First-principles data

compound  space group  theory  remark  enthalpy of mixing ΔH_mix from the Fm-3m end members AuIn2 and NiIn2 [meV atom⁻¹]
NiAu3In8  Pm-3m  OFR2  doubtful  -0.027